At the DFT-r2SCAN level, Sn₄SSeTe₂ (space group Pm, No. 6) shows a formation enthalpy of -0.32 eV/atom. According to DFT-PBEsol, TaWCrN3 (space group P-6) has a formation enthalpy of -0.63 eV/atom. At the DFT-r2SCAN level, AgNaTe (space group P4/nmm, No. 129) shows a formation enthalpy of -0.66 eV/atom. According to LAK, Ta2Cr2TiC5 (space group I4/mmm) (remark: doubtful: it includes the strain energy of another functional's geometry) has a formation enthalpy of -0.38 eV/atom.